dissociation of adsorbed CH3CH into adsorbed CH3C and H on Rh(211) by optB88-vdW//rev-vdW-DF2 (remark: the same calculation in rev-vdW-DF2 missed its lab check) -> activation barrier from the adsorbed reactant 0.30 eV
WCl5* → WCl4* + Cl* on Si-terminated tetragonal WSi2(112) with 14.5 preadsorbed Si atoms/nm², 1.24 nm² cell by rev-vdW-DF2 (remark: this method missed its lab check on clean surfaces' barriers; the search may have missed a lower arrangement of the layer) -> activation barrier from the adsorbed reactant 0.20 eV, energy of the transition state relative to the gas-phase reactant -2.65 eV, energy of the transition state less that on the clean surface, both relative to the gas 0.15 eV
the reaction AlHCl2* → AlCl2* + H* on Cu(111) by r2SCAN+rVV10//rev-vdW-DF2 (remark: the same calculation in rev-vdW-DF2 missed its lab check) -> activation barrier from the adsorbed reactant 0.04 eV, energy of the transition state relative to the gas-phase reactant -1.83 eV
the reaction Mo(N(CH3)2)4* → Mo(CH3NCH2)(N(CH3)2)3* + H* on Mo(110) precovered with 11.4 Si per nm², 1.75 nm² cell by rev-vdW-DF2 (remark: this method missed its lab check on clean surfaces' barriers; includes a transfer of charge that depends on the cell, and is probably overstated) -> activation barrier from the adsorbed reactant 0.52 eV
surface step CH3C(CH2)C(CH2)CH2(ads) → CH2C(CH2)C(CH2)CH2(ads) + H(ads) on CsCl-structured RuSi(110) with mixed Ru/Si termination by optB88-vdW//rev-vdW-DF2 (remark: the same calculation in rev-vdW-DF2 missed its lab check) -> activation barrier from the adsorbed reactant 0.86 eV
TaNI2* + HI* formation from Ta(HI)NI2* on the (10-11) plane of ε-TaN with a terminating N layer by r2SCAN+rVV10//rev-vdW-DF2 (remark: the same calculation in rev-vdW-DF2 missed its lab check; the saddle is mainly another motion than the bond's breaking; further bonds break past the saddle) -> activation barrier from the adsorbed reactant 0.35 eV
the reaction Ni(dmap)2* → Ni(CH3N(CH3)CHCH(CH3)O)(dmap)* + H* on Ni/Si-terminated NiSi(111) precovered with 2.6 Si per nm², 1.54 nm² cell, dmap: 1-dimethylamino-2-propoxide by optB88-vdW//rev-vdW-DF2 (remark: the same calculation in rev-vdW-DF2 missed its lab check on clean surfaces' barriers) -> activation barrier from the adsorbed reactant 2.24 eV, energy of the transition state relative to the gas-phase reactant 0.20 eV
dissociation of adsorbed CH2NCH into adsorbed CHNCH and H on Ir(111) by RPBE//rev-vdW-DF2 -> activation barrier from the adsorbed reactant 0.87 eV
dissociation of adsorbed CH3CH into adsorbed CH2CH and H on Ru(10-15) by r2SCAN+rVV10//rev-vdW-DF2 (remark: the same calculation in rev-vdW-DF2 missed its lab check) -> activation barrier from the adsorbed reactant 0.22 eV
reaction Sc(acac)3* → Sc(acac)2* + acac* on Al/Sc-terminated Al3Sc(111), acac: acetylacetonate by r2SCAN+rVV10//rev-vdW-DF2 (remark: the same calculation in rev-vdW-DF2 missed its lab check; DFT didn't follow the whole path) -> activation barrier from the adsorbed reactant 0.72 eV, energy of the transition state relative to the gas-phase reactant -2.38 eV
loss of one H from AlH2(N(CH3)3)* to form AlH(N(CH3)3)* and H* on mixed Al/Ni-terminated NiAl(110) by rev-vdW-DF2 (remark: this method missed its lab check) -> activation barrier from the adsorbed reactant 0.16 eV
dissociation of adsorbed WO2Cl into adsorbed WO2 and Cl on W(110) by optB88-vdW//rev-vdW-DF2 (remark: the same calculation in rev-vdW-DF2 missed its lab check) -> activation barrier from the adsorbed reactant 0.42 eV